Calculated properties

Li₂MgS₄Sb [I-42m] by r2SCAN → formation energy -1.02 eV per atom
AgCu₂Sn [P4mm] by HSE06 → formation energy 0.06 eV per atom
AsIn₂O₈Ta [Cmmm] by N12 (remark: doubtful: it includes the strain energy of another functional's geometry) → formation energy -1.76 eV per atom
C₂GeSnV₂ [P3m1] by LDA (remark: doubtful: it includes the strain energy of another functional's geometry) → formation energy 0.77 eV per atom
GeLi₂MgSSe₃ [P1] by r2SCAN → formation energy -1.10 eV per atom
SnTi [P6₃/mmc] by r2SCAN → formation energy -0.16 eV per atom
Ba₃NbO₉SrTa [P3m1] by PBEsol → formation energy -3.03 eV per atom
Au₂PSr [I-4m2] by SCAN+rVV10 (remark: doubtful: it includes the strain energy of another functional's geometry) → formation energy -0.82 eV per atom
Hg₄Se₂Te₅Zn₃ [R3m] by GAM → formation energy -0.16 eV per atom
AgMn₄Nb₆Pd [I4/mmm] by HSE06 → formation energy 0.43 eV per atom
strontium orthosilicate [I4/mmm] by PBEsol → formation energy -2.96 eV per atom [measured: Sr2SiO4 (phase not stated): formation enthalpy = -2304.5 kJ/mol (298 K)]
marcasite-type ruthenium dinitride by LDA (remark: doubtful: it includes the strain energy of another functional's geometry) → formation energy -0.09 eV per atom